Simulation summary

Si7Sn5 in P3m1, #156, biaxial ε∥ = -1.6%, (10-10) plane / PET-OMAD-S (machine-learned potential) / strain energy 4.390 meV atom⁻¹ / ⟨σ∥⟩ (tension positive) -1.748 GPa
KMnP in P4/nmm, #129, biaxial ε∥ = +3%, (001) plane / PET-OMat-S (machine-learned potential) (remark: not the ground state) / strain energy 5.736 meV atom⁻¹ / ⟨σ∥⟩ (tension positive) 1.149 GPa